[ωB97M-V/SMD//B3LYP-D4 with no outer waters] aqueous [Fe(C6H12NO4)(H2O)2]²⁺, distorted octahedral, sextet, ligand bound by 2 alcohol OH, 1 amine N and 1 carboxyl O, protonated at coordinated alcohol O ×2; ligand, in any protonation state: bicinate: Wiberg bond order from Fe to the ligand's carboxyl O = 0.41, Wiberg bond order from Fe to the ligand's alcohol OH = 0.24, Wiberg bond order from Fe to the ligand's amine N = 0.29, lowest Wiberg bond order from Fe to water = 0.21, highest Wiberg bond order from Fe to water = 0.24